Computed values

Mg4ZnO5 (space group No. 139)
functional: DFT-LDA
mean atomic volume: 9.3 A^3/atom